Computed values

- trigonal ordered CdS0.5Te0.5 in P3m1, No. 156, (0001) in-plane biaxial strain of +2%: r2SCAN (remark: without LO-TO splitting) highest zone-center phonon frequency 251 cm-1